First-principles data

Compound  Symmetry  System  Functional  Remark  Result
ZnInGaO4  R3m  Sb on Ga's site, ordered model, neutral, 1e20 defects/cm³, 300 K, relaxation-time approximation  PBEsol (partly with r2SCAN force constants) + T-matrix and Boltzmann transport  the same calculation in r2SCAN missed its lab check; the real, disordered material conducts heat much less well  cut-off frequency below which phonon modes account for 50% of the lattice heat conduction 1.3 THz; MFP at the 50% point of the phonon thermal conductivity accumulation function 170 nm
initially bare α-quartz SiO2(0001), closed by siloxane bridges, after adsorbing 1.4 HCl per nm²  -  reaction HCl(g) → HCl(surface, split or whole), 1.44 nm² cell  r2SCAN+rVV10  not checked against measurements; a rebuilt layer, which a real surface needn't reach  mean ΔE_rxn from zero up to this coverage -0.84 eV; mean energy of reaction for raising the coverage from 0.7 per nm² to this value -0.83 eV
layered hexagonal AlN co-doped with 33.3 cat% Zn and 16.7 cat% V, held flat  -  stress-free, one quasi-random Al24Zn16V8N48 cell  GGA-PBEsol  not checked against measurements  E − E_wz 151.5 meV per formula unit
gas-phase ligand exchange NiCp2 + Al(CH3)3 → Ni(CH3)Cp + Al(CH3)2Cp  -  -  ωB97M-V//ωB97X-D3(BJ)  not checked against measurements  enthalpy of reaction at 298 K 108.6 kJ/mol; reaction Gibbs energy Δ_rG at 100 °C and 1 bar 93.6 kJ/mol; reaction Gibbs energy Δ_rG at 200 °C and 1 bar 89.8 kJ/mol; reaction Gibbs energy Δ_rG at 300 °C and 1 bar 86.0 kJ/mol; reaction Gibbs energy Δ_rG at 400 °C and 1 bar 82.2 kJ/mol
amorphous oxide with a metal composition of In:Ga:Zn = 5:1:3  -  In atom (bonded to 6 O at 2.15 to 2.23 Å), defect-free, quenched sample 1  LAK on r2SCAN geometries  such values missed their lab check, which had only other elements; a learned potential made the glass  ¹¹⁵In C_Q -79 MHz
reactant complex of the gas-phase ligand exchange Cu(Me-amd) + SiH3N(CH3)2 → Cu(N(CH3)2) + SiH3N(C(CH3)(NCH3))(CH3)  -  singlet; Me-amd: N,N'-dimethylacetamidinate  ωB97X-D3(BJ)  -  relative entropy at 298 K and 1 bar (vs. separated reactants) -193.6 J/(mol K); total Hirshfeld charge of the reactant 1 fragment -0.12 e
180° DW on (100) in o-HfO2 (Pca21)  -  with the tetragonal pattern kept and the polar layers in register, strained across the polar axis by -1.5% along a and 0% along b  HSE06 on r2SCAN+rVV10 geometries  not checked against measurements  E_DW 219.6 mJ/m²; domain-wall migration barrier for a one-step shift of the whole wall, with O staying in its cation tetrahedron 105.8 mJ/m²
rhombohedral BaTiO3  R3m  interstitial H  DD-RSH-CAM  a lower state may be missing; not checked against measurements  E(1+/0) - E_VBM 3.86 eV; E_CBM - E(1+/0) 1.44 eV